Calculated properties

- I3Li2Tl (P-4m2), at p = 4 GPa: AM05 lowest q = 0 optical phonon frequency ν_opt (minus sign if imaginary) 15.13 cm⁻¹, average high-frequency dielectric constant 4.849, long-wavelength refractive index n∞ averaged over polarisation directions 2.202, refractive index difference ne − no -0.109
- alpha-Bi2O5Se, +0.8% (100) biaxial strain: r²SCAN+D3(BJ) strain energy 0.672 meV per atom, average of the two in-plane principal stresses (tension taken as positive) 0.824 GPa
- Sr2RuAgSi2 (P-4m2): HSE06 density of states within about 0.2 eV of the Fermi energy 0.370 states/eV per atom
- ordered AgIn0.5Al0.5TeSe (P1): MACE-MPA-0 (machine-learned potential) Hill shear modulus 14.18 GPa, E_VRH 38.09 GPa, Poisson's ratio (Voigt–Reuss–Hill average) 0.343, longitudinal acoustic velocity (polycrystalline average) 3.346 km s⁻¹, transverse sound velocity vt of the polycrystalline aggregate 1.635 km s⁻¹, Debye temperature ΘD from the average sound velocity 175.7 K
- F6MnMo (R-3): PBEsol (remark: without LO-TO splitting) top zone-centre optical mode 537 cm⁻¹
- ordered GaP0.6As0.4 (Imm2), with the lattice vectors of Al5P3As2: r2SCAN avg. NN distance rNN 2.386 angstrom, avg. NN distance at the Ga site (4 neighbors) 2.405 angstrom
- PSrZn2 (I-4m2): PBEsol atomic volume 21.1 Å³/atom
- Ga4GeSb2Se (I-42m): HSE06 electron band mass 0.04 m_e
- rhombohedral Bi2Se3 (R-3m), -4.5% uniaxial strain along [0001], other dimensions held: LDA strain energy 12.25 meV per atom, uniaxial stress σ (positive in tension) -3.495 GPa
- As4In2SnZn (I-42m): HISS+SOC calculated band-gap energy 0.67 eV
- CuHfMoZr (P4mm): PBEsol formation energy from the elements -0.12 eV atom⁻¹
- Pb2ZrTiO6 (Pm): MACE-MPA-0 (machine-learned potential) (remark: doubtful: it relaxed to a cell whose proportions differ from the given one's by over 8%) bulk modulus B0 44 GPa [lab value: PbZr0.5Ti0.5O3 (alloy): bulk modulus = 76 GPa (ceramic, sample possibly porous)]